Computed values

- perovskite SrHfO3 with 2 Na for Sr and 1 O vacancy in 8 formula units, lowest arrangement found, stress-free, space group Pm, pseudocubic axes a ≤ b ≤ c: PBEsol (remark: not checked against measurements) lattice parameter a 4.042 Å, length of lattice vector b 4.059 Å, cell length c 4.084 Å, volume per f.u. 67.00 Å3, average bond angle at the anions bridging octahedra 156.5 deg, largest cell-angle deviation Δθ_max from 90° 0.5 deg
- amorphous In-Zn mixed oxide with a molar In-to-Zn ratio of 1:5, O atom (bonded to 4 Zn; 2.99 Å from the defect) at an O vacancy holding one H (charge -1; as H on metal; the missing O was bonded to 1 In and 3 Zn; nearest metals Zn at 1.8 Å, Zn at 2.0 Å, Zn at 2.2 Å, In at 2.7 Å and Zn at 3.0 Å): LAK on r²SCAN geometries (remark: such values missed their lab check; a learned potential made the glass; it may ionize in a larger cell; metals trap two of the electrons, and in HSE06 such forms are almost never as stable as charge +1; includes a lasting rearrangement of the glass) ¹⁷O quadrupolar coupling constant C_Q -1.99 MHz
- CW2 in P-31m, #162, Ge(i) migration: r2SCAN net Bader charge of the Ge atom in the transition state -0.28 e, μ(Ge) at the transition state 0 μ_B, relaxation volume ΔV_rel at the transition state 16.8 Å3, nearest germanium-tungsten distance at the transition state 2.28 Å, nearest germanium-carbon distance at the transition state 2.75 Å
- CSi in F-43m, #216, substitutional N on the Si site at the C-core 90° Shockley partial, Burgers vector 1/6⟨112⟩, line along ⟨110⟩, glide plane (111), core structure: glide set, with the double-period reconstruction, one defect per 12.3 Å of line: HSE06 on r²SCAN geometries (remark: not checked against measurements) most stable charge state at the dislocation core with the Fermi level at mid-gap 1 e, equilibrium charge state q in the bulk for E_F = E_VBM + E_g/2 1 e, core-site defect level (+1/0) above bulk E_v 1.53 eV, core-site defect level (0/-1) above bulk E_v 1.94 eV, +1/0 charge-state transition energy in the bulk crystal, away from the dislocation, referenced to the bulk valence band edge 1.86 eV, 0/-1 charge-state transition energy in the bulk crystal, away from the dislocation, referenced to the bulk valence band edge 2.19 eV
- BaTiO3 in the perovskite structure with 3 Nd and 3 Al substituting for Ba and Ti, respectively, per 8 f.u., single quasirandom supercell with P1 symmetry at zero stress, pseudocubic axes a, b, c from shortest to longest: LDA (remark: not checked against measurements) lattice parameter a 3.854 Å, length of lattice vector b 3.864 Å, cell length c 3.870 Å, volume per f.u. 57.62 Å3, average bond angle at the anions bridging octahedra 172.5 deg, largest cell-angle deviation Δθ_max from 90° 0.1 deg
- α-quartz SiO2(0001) surface bearing 9.7 F/nm², after uptake of 2.8 HF/nm², surface area of 1.44 nm² per cell: r²SCAN+rVV10 (remark: a rebuilt layer, which a real surface needn't reach) mean QTAIM (Bader) atomic charge of added F bonded to 1 Si -0.86 e, mean bonded F-Si interatomic distance, added F attached to 1 Si 1.569 Å
- the reaction MoO2Br2* → MoOBr2* + O* on Mo(110) precovered with 10.7 Si per nm², 1.12 nm² cell: harmonic transition-state theory on rev-vdW-DF2 (remark: this method missed its lab check on clean surfaces' barriers; an adsorbed state may be short-lived; may be too fast, as any rise to the separated fragments isn't counted) base-10 logarithm of the forward reaction rate constant in s⁻¹ at 200 °C 5.7, base-10 logarithm of the forward reaction rate constant in s⁻¹ at 300 °C 6.9, base-10 logarithm of the forward reaction rate constant in s⁻¹ at 400 °C 7.8
- the gas-phase dissociative ionization e⁻ + V(SMe)4 → V(SMe)3 + SMe⁺ (rearranged) + 2 e⁻: PBE0-D3(BJ)//ωB97X-D3(BJ) (remark: not checked against measurements) thermodynamic threshold (T = 0 K) 10.60 eV
- cubic Y2O3 in Ia-3, Al on Y's site next to Hf on Y's site, charge -1, C1 symmetry, further mode above the host's phonon bands: the only one, largest on an O with 1 Hf, 2 Y and 1 O as neighbours: r2SCAN harmonic wavenumber 732 1/cm
- amorphous In-Zn mixed oxide with a molar In-to-Zn ratio of 2:1, In atom (with a share of the trapped electrons; neighbours O at 2.12, 2.12 and 2.18 Å; nearest metal In at 2.85 Å; 3.11 Å from the defect) at interstitial H (charge -1; as a hydroxyl; nearest metals Zn at 2.4 Å, In at 2.5 Å, Zn at 2.6 Å, In at 2.8 Å and In at 3.1 Å): LAK ΔSCF on r²SCAN geometries (remark: not checked against measurements; a learned potential made the glass; metals trap two of the electrons, and in HSE06 such forms are almost never as stable as charge +1; includes a lasting rearrangement of the glass; without the cell's charged background, about 0.2 eV higher per unit of positive charge) In 3d binding energy relative to the average for indium in the defect-free film -0.01 eV
- hydroxylated β-Ga2O3(010) at a terminal OH coverage of 5.8 nm⁻² and a bridging OH coverage of 5.8 nm⁻², C atom (in C4H10Ga; bonded to 2 H, C and Ga; C-C 1.53 Å, C-Ga 1.99 Å) of the adsorbed product of the step O-H* + GaEt3 → O-GaEt2* + C2H6, adsorbate coverage of 0.73 per nm²: PBEsol ΔSCF on r²SCAN+rVV10 geometries (remark: not checked against measurements; the product may have lower forms) C 1s core-level shift vs. C bonded to 2 H, C and Ga in gas-phase GaEt3 -0.52 eV
- substitutional Zn at the In site with added H near the interface between amorphous Al2O3 and bixbyite In2O3(001), 3.9 Å away from interface 1, within the bixbyite In2O3: TASK (remark: one site in one model; one charge is only metastable; its depth differs with its charge; the same calculation in HSE06 missed its lab check) E_V-referenced ε(+1/0) of bixbyite In2O3 -0.53 eV
- dissociation of adsorbed SiH2Br2 into SiH2Br* and Br* on Si-terminated Mo5Si3(110): rev-vdW-DF2 (remark: it probably has a faster way to split) stretched Br-Si bond length in the TS geometry (bond breaking) 2.90 Å, abs(ν_imag) at the TS, rigid slab 116 1/cm, Bader charge on the adsorbate in the transition state (net) -0.46 e, zero-point energy contribution to the forward activation barrier 0.01 eV
- zb-ZnO (F-43m) (110) free-standing film of 10 cation layers, 4.5 × 4.5 × 4.5 Å cell setting, 2×2 lateral supercell, uptake of 3 HF per 58 Å² of each surface: r²SCAN+rVV10 (remark: not checked against measurements) ⟨M–F⟩ bond length of 2-coordinated surface F atoms 2.08 Å, Bader partial charge averaged over surface fluorine atoms bridging 2 cations -0.78 e, ⟨M–F⟩ bond length of 3-coordinated surface F atoms 2.14 Å, Bader partial charge averaged over surface fluorine atoms bridging 3 cations -0.79 e, ⟨M–O⟩ bond length of 3-coordinated surface O atoms 1.93 Å, Bader partial charge averaged over surface oxygen atoms bridging 3 cations -1.23 e
- Si–C bond cleavage in the low-k organosilicate cluster model Si(OH)2F–CH3 by F⁻ with NH4⁺ in aqueous solution, 3 extra explicit H2O, [preassociated etchant] = 1 M, associative mechanism: r²SCAN-D4/SMD//B3LYP-D4 (remark: this method missed its lab check; the change with temperature is unreliable) log10 of the per-bond transition state theory rate in s⁻¹ at 80 °C with 1 M preformed etchant complex -11.4
- H-Si(110) surface with each top Si atom singly terminated, etch step Cl2(g) → Cl (on a further Si) + Cl (on the site's own Si and its neighbour Si), with the surface's Si-Si and Si-Si parted (the first reaction of Cl2 near the Si-Si back bond of (*Si)(*SiH)2SiCl), simulation cell of 1.25 nm²: r²SCAN+rVV10 vibrational zero-point correction to ΔE‡ with respect to the pre-reaction adsorption complex -0.01 eV, change in zero-point energy from the separated reactants to the transition state 0.00 eV, ΔZPE for reactant adsorption 0.01 eV, ZPE correction to ΔE_rxn (product relative to separated reactants) 0.04 eV